Formula & Space group & System & Theory & Remark & Result \\
\hline
MnPb2 & I4/mcm & +4.5% shear strain between [110] and [001] & MACE-MPA-0 (machine-learned potential) & - & energy difference ΔE with respect to the unstrained lattice 2.340 meV atom⁻¹; σ_shear 0.687 GPa \\
ordered CsK0.5Rb0.5PtC2 & Cm & - & DFT-PBEsol & without LO-TO splitting & ω_max(Γ) 1809 cm-1 \\
In3AlSb4 & R3m & - & DFT (LDA) & - & atomic volume 32.3 Å3/atom \\
10H-SiC & P3m1 & -0.5% biaxial strain parallel to (10-10) & DFT-PBEsol & - & energy difference ΔE with respect to the unstrained lattice 0.892 meV atom⁻¹; average in-plane normal stress (+ tensile, − compressive) -2.786 GPa \\
BaGeTe2 & R-3m & - & SCAN0 & - & theoretical minimum direct energy gap 2.950 eV \\
HfCdCu2Se2Te2 & Fmm2 & - & DFT-PBEsol & - & theoretical electronic band gap 0.70 eV \\
Zr3FeO & Pm-3m & - & rSCAN & not the ground state & net magnetization 0.50 μB/atom \\
GaRhRuZr & F-43m & - & r²SCAN-L & - & theoretical electronic band gap 0.00 eV \\